[HSE06 on r2SCAN+rVV10 geometries] tetragonal (P42/nmc) Hf0.5Zr0.5O2 with Cd on 9.38% of the cation sites and compensating vacancies on 4.69% of the O sites, stress-free, one quasi-random Zr15Hf14Cd3O61 cell (remark: not checked against measurements; the polar phase is strongly distorted; a more distorted form of the stress-free polar phase is lower; the tetragonal cell is distorted, and is tetragonal only on average): ΔE_HOMO relative to the polar Pca2_1 phase, aligned at the anions = -0.14 eV, CBM position referenced to the CBM of the polar Pca21 phase, using anion alignment = -0.12 eV
[HSE06 on r2SCAN+rVV10 geometries] Y/Mo co-doped tetragonal ZrO2 (P42/nmc) with 12.5% Y and 6.25% Mo on the cation sites, stress-free, one quasi-random Zr26Y4Mo2O64 cell (remark: not checked against measurements): ΔE_HOMO relative to the polar Pca2_1 phase, aligned at the anions = -0.13 eV, CBM position referenced to the CBM of the polar Pca21 phase, using anion alignment = 0.44 eV
[HSE06 on r2SCAN+rVV10 geometries] m-ZrO2 (space group P21/c) with substitutional Y at 3.12% and Ga at 3.12% of cation sites plus charge-compensating vacancies at 1.56% of O sites, stress-free, one quasi-random Zr30YGaO63 cell (remark: not checked against measurements): ΔE_HOMO relative to the polar Pca2_1 phase, aligned at the anions = -0.01 eV, CBM position referenced to the CBM of the polar Pca21 phase, using anion alignment = 0.15 eV
[HSE06 on r2SCAN+rVV10 geometries] antipolar Pbca phase of ZrO2 with Lu and Ta substituted on 3.12% and 3.12% of the cation sites, respectively, stress-free, one quasi-random Zr30LuTaO64 cell (remark: not checked against measurements): ΔE_HOMO relative to the polar Pca2_1 phase, aligned at the anions = -0.13 eV, CBM position referenced to the CBM of the polar Pca21 phase, using anion alignment = -0.13 eV
[HSE06 on r2SCAN+rVV10 geometries] antipolar Pbca Hf0.5Zr0.5O2 co-doped with 12.5% Gd and 6.25% Ce on the cation sublattice and charge-compensated by 3.12% vacancies on the O sublattice, stress-free, one quasi-random Hf13Zr13Gd4Ce2O62 cell (remark: not checked against measurements; the polar phase is strongly distorted; a more distorted form of the stress-free polar phase is lower; the antipolar phase is strongly distorted; 4f levels left out): ΔE_HOMO relative to the polar Pca2_1 phase, aligned at the anions = -0.03 eV, CBM position referenced to the CBM of the polar Pca21 phase, using anion alignment = -0.40 eV
[HSE06 on r2SCAN+rVV10 geometries] tetragonal (P42/nmc) ZrO2 with Be on 6.25% of the cation sites and compensating vacancies on 3.12% of the O sites, stress-free, one quasi-random Zr30Be2O62 cell (remark: not checked against measurements): ΔE_HOMO relative to the polar Pca2_1 phase, aligned at the anions = -0.07 eV, CBM position referenced to the CBM of the polar Pca21 phase, using anion alignment = 0.38 eV
[HSE06 on r2SCAN+rVV10 geometries] non-polar orthorhombic (Pbcn) HfO2 with Ce on 12.5% of the cation sites, with the dopants clustered on neighbouring sites, stress-free, Hf28Ce4O64 cell (remark: not checked against measurements): ΔE_HOMO relative to the polar Pca2_1 phase, aligned at the anions = -0.31 eV, CBM position referenced to the CBM of the polar Pca21 phase, using anion alignment = -0.18 eV
[HSE06 on r2SCAN+rVV10 geometries] P21/c ZrO2 with 3.12% of the cations replaced by Sc and 3.12% by Ta, stress-free, one quasi-random Zr30ScTaO64 cell (remark: not checked against measurements): ΔE_HOMO relative to the polar Pca2_1 phase, aligned at the anions = 0.01 eV, CBM position referenced to the CBM of the polar Pca21 phase, using anion alignment = -0.14 eV
[HSE06 on r2SCAN+rVV10 geometries] antipolar Pbca phase of ZrO2 with In and Ta substituted on 12.5% and 12.5% of the cation sites, respectively, stress-free, one quasi-random Zr24In4Ta4O64 cell (remark: not checked against measurements): ΔE_HOMO relative to the polar Pca2_1 phase, aligned at the anions = -0.03 eV, CBM position referenced to the CBM of the polar Pca21 phase, using anion alignment = -0.11 eV
[HSE06 on r2SCAN+rVV10 geometries] m-ZrO2 (space group P21/c) with substitutional Ga at 3.12% and Sc at 3.12% of cation sites plus charge-compensating vacancies at 1.56% of O sites, stress-free, one quasi-random Zr30GaScO63 cell (remark: not checked against measurements): ΔE_HOMO relative to the polar Pca2_1 phase, aligned at the anions = -0.01 eV, CBM position referenced to the CBM of the polar Pca21 phase, using anion alignment = 0.09 eV
[HSE06 on r2SCAN+rVV10 geometries] monoclinic Hf0.5Zr0.5O2, space group P21/c, doped with beryllium (9.38% of cation sites) and containing 4.69% compensating oxygen vacancies, stress-free, one quasi-random Zr15Hf14Be3O61 cell (remark: not checked against measurements): ΔE_HOMO relative to the polar Pca2_1 phase, aligned at the anions = 0.08 eV, CBM position referenced to the CBM of the polar Pca21 phase, using anion alignment = -0.26 eV
[HSE06 on r2SCAN+rVV10 geometries] tetragonal (P42/nmc) ZrO2 with Nb on 3.12% of the cation sites and N on 1.56% of the anion sites, stress-free, one quasi-random Zr31NbO63N cell (remark: not checked against measurements): ΔE_HOMO relative to the polar Pca2_1 phase, aligned at the anions = -0.05 eV, CBM position referenced to the CBM of the polar Pca21 phase, using anion alignment = 0.20 eV